First-principles data

r²SCAN predicts that melt-quenched amorphous iron-titanium-boron (61 at.% Fe, 10 at.% Ti and 29 at.% B) (remark: a learned potential made the glass; the density missed its lab check) has a mean coordination by solid-angle shells of 11.820 and a mean bond length by solid-angle shells of 2.446 Å.
r²SCAN gives amorphous Fe65P18Sc11C6 (remark: a learned potential made the glass; the density missed its lab check) a mean coordination by solid-angle shells of 11.585 and a mean bond length by solid-angle shells of 2.598 Å.
r²SCAN gives amorphous Co83Ta17 (remark: a learned potential made the glass; the density missed its lab check) a mean coordination by solid-angle shells of 12.530 and a mean bond length by solid-angle shells of 2.573 Å.
r²SCAN predicts that amorphous Cu63N16Ti14Ni7 (remark: a learned potential made the glass) has a mean coordination by solid-angle shells of 10.640 and a mean bond length by solid-angle shells of 2.542 Å.
r²SCAN gives amorphous Co65Si18Zr17 (remark: a learned potential made the glass; the density missed its lab check) a mean coordination by solid-angle shells of 12.230 and a mean bond length by solid-angle shells of 2.624 Å.
r²SCAN predicts that melt-quenched amorphous nickel-zirconium-phosphorus (83 at.% Ni, 6 at.% Zr and 11 at.% P) (remark: a learned potential made the glass; the density missed its lab check) has a mean coordination by solid-angle shells of 12.004 and a mean bond length by solid-angle shells of 2.502 Å.
r²SCAN gives amorphous Co59Ni22Hf19 (remark: a learned potential made the glass; the density missed its lab check) a mean coordination by solid-angle shells of 12.235 and a mean bond length by solid-angle shells of 2.604 Å.
r²SCAN predicts that amorphous W62Zr21N17 (remark: a learned potential made the glass) has a mean coordination by solid-angle shells of 11.340 and a mean bond length by solid-angle shells of 2.845 Å.
r²SCAN predicts that melt-quenched amorphous cobalt-niobium-yttrium (82 at.% Co, 11 at.% Nb and 7 at.% Y) (remark: a learned potential made the glass; the density missed its lab check) has a mean coordination by solid-angle shells of 12.270 and a mean bond length by solid-angle shells of 2.626 Å.
r²SCAN gives amorphous Co61Ga15Zr13Hf11 (remark: a learned potential made the glass; the density missed its lab check) a mean coordination by solid-angle shells of 12.210 and a mean bond length by solid-angle shells of 2.693 Å.
r²SCAN gives melt-quenched amorphous zirconium-copper-nickel (47 at.% Zr, 30 at.% Cu and 23 at.% Ni) (remark: a learned potential made the glass; the density missed its lab check) a mean coordination by solid-angle shells of 11.997 and a mean bond length by solid-angle shells of 2.867 Å.
r²SCAN predicts that melt-quenched amorphous iron-yttrium-silicon-boron (60 at.% Fe, 25 at.% Y, 8 at.% Si and 7 at.% B) (remark: a learned potential made the glass; the density missed its lab check) has a mean coordination by solid-angle shells of 11.585 and a mean bond length by solid-angle shells of 2.792 Å.
r²SCAN predicts that amorphous Ir39Ti33Zr28 (remark: a learned potential made the glass; the density missed its lab check) has a mean coordination by solid-angle shells of 12.357 and a mean bond length by solid-angle shells of 2.936 Å.
r²SCAN gives melt-quenched amorphous iron-hafnium-boron (64 at.% Fe, 19 at.% Hf and 17 at.% B) (remark: a learned potential made the glass; the density missed its lab check) a mean coordination by solid-angle shells of 12.025 and a mean bond length by solid-angle shells of 2.596 Å.
r²SCAN gives melt-quenched amorphous zirconium-titanium-hafnium (42 at.% Zr, 34 at.% Ti and 24 at.% Hf) (remark: a learned potential made the glass; the density missed its lab check) a mean coordination by solid-angle shells of 11.953 and a mean bond length by solid-angle shells of 3.077 Å.
r²SCAN gives melt-quenched amorphous iron-molybdenum-boron (68 at.% Fe, 10 at.% Mo and 22 at.% B) (remark: a learned potential made the glass; the density missed its lab check) a mean coordination by solid-angle shells of 12.145 and a mean bond length by solid-angle shells of 2.492 Å.